First-principles data

MnAlCr4S8 (F-43m, #216); r2SCAN; stiffness matrix element C11 128 GPa; stiffness matrix element C12 67.5 GPa; stiffness matrix element C44 47.0 GPa
Na2Zn3F8 (C2/m); r2SCAN + SOC; SOC-induced valence-band spin splitting 0.00 meV; spin-splitting coefficient α_VB 0.00 eV Å; CB spin splitting 0.00 meV; conduction band spin splitting parameter α_c 0.00 eV Å
YAgTe2 (Amm2, #38); r2SCAN+rVV10; unscreened Drude plasma energy 2.72 eV; minimum unscreened ħω_p over polarizations 0.43 eV; lowest plasmon energy 0.92 eV; threshold photon energy ħω_ib for interband absorption 1.12 eV; width of the transparent region above the plasmon frequency 0.20 eV; opaque-surface solar absorptance α_sol 64 %
La2HfO5 (C2/c, #15); r2SCAN; stiffness matrix element C44 85.0 GPa; stiffness matrix element C55 62.3 GPa; stiffness matrix element C66 43.8 GPa; stiffness matrix element C15 -0.7 GPa; stiffness matrix element C25 -9.7 GPa; stiffness matrix element C35 -18.4 GPa
Ba2PdCrO6 (P-3m1, #164); r2SCAN shifted to the HSE06 gap; n(0) 2.21; high-frequency dielectric constant ε_∞ 4.88; refractive index at 589 nm 2.31; static electronic birefringence 0.361; refractive-index anisotropy at 589 nm 0.428; direct absorption edge (α = 1 μm⁻¹) 2.55 eV
MoCoIr2 (Cmcm, #63); r2SCAN; DOS(E_F) (with SOC) 0.54 per eV per atom
Ta5VSb2 (P-4m2, #115); r2SCAN; vanadium electric field gradient (V_zz) -3.85 ×10²¹ V/m²; EFG asymmetry parameter η at the V site 0.00; V quadrupolar coupling constant C_Q (absolute value) 4.84 MHz; highest-frequency V NQR line 1.04 MHz; antimony electric field gradient (V_zz) 2.19 ×10²¹ V/m²; EFG asymmetry parameter η at the Sb site 0.94
TiRh2Cu (P4/mmm, #123); r2SCAN; N(E_F) 0.96 per eV per atom
Pr2W2O9 (P21/c, #14); HSE06 (remark: 4f levels left out); calculated minimum vertical gap between the valence and conduction bands 4.79 eV; calculated energy gap including spin-orbit interaction 4.74 eV; calculated minimum direct band gap with spin-orbit coupling 4.74 eV
Zr6CuSb2 (P-62m, #189); r2SCAN (remark: metallic, and in good metals electrons carry most of the heat); ratio of bulk modulus to shear modulus 1.78; speed of longitudinal sound waves 5.34 km s⁻¹; transverse sound velocity 3.03 km s⁻¹; average acoustic velocity 3.37 km s⁻¹; T_Debye 360 K; minimum lattice thermal conductivity 0.82 W/(m K)
HfZr2N3 (Immm, #71); r2SCAN; DOS(E_F) (with SOC) 0.31 per eV per atom; cohesive energy including spin-orbit coupling 7.18 eV/atom
SrCuCmSe3 (Cmcm, #63); r2SCAN+rVV10; calculated energy gap including spin-orbit interaction 1.34 eV